Simulation summary

Crystal, Symmetry, Theory, Bader volume averaged over Hf sites [Å^3], Bader volume averaged over Ag sites [Å^3], Bader volume averaged over C sites [Å^3]
hafnium silver carbide (Hf3AgC), No. 63, r²SCAN, 15.7, 26.0, 14.5